Compound  Symmetry  Case  Theory  Remark  Copper-63 quadrupolar coupling constant [MHz]
zinc-blende Si0.5Ge0.5  -  copper interstitial, an ordered alloy, charge 0, spin 1/2, about Td symmetry, nucleus: Cu with 4 Si at 2.45 Å and 6 Ge at 2.80 to 2.81 Å, part of the defect and with the most spin  hybrid DFT (HSE06)  not checked against measurements; probably depends on the cell's size  0.00
bixbyite indium oxide  Ia-3, no. 206  copper atom occupying an indium lattice site, charge +1, spin 3/2, on the In site with 6 O at a mean 2.18 Å, about C1 symmetry, nucleus: Cu with 6 O at 1.99 to 2.08 Å, part of the defect and with the most spin  PBEsol on HSE06 geometries  not checked against measurements; the ground state is unsure; not a gapped ground state in this method  4.37
ordered Hf0.5Zr0.5O2  Pc, no. 7  copper atom occupying a hafnium lattice site, polar orthorhombic phase, Hf and Zr in alternate (001) planes, charge -2, spin 1/2, about C1 symmetry, nucleus: Cu with 5 O at 1.99 to 2.21 Å, part of the defect and with the most spin  DD-PBE0 on HSE06 geometries  not checked against measurements  121
α-quartz silica  -  copper–carbon defect pair (Cu_i–C_Si), charge +2, spin 1/2, about C1 symmetry, nucleus: Cu with 3 O at 1.80 to 2.14 Å and 1 Si at 2.61 Å, part of the defect and with the most spin  r²SCAN on HSE06 geometries  not checked against measurements  45.4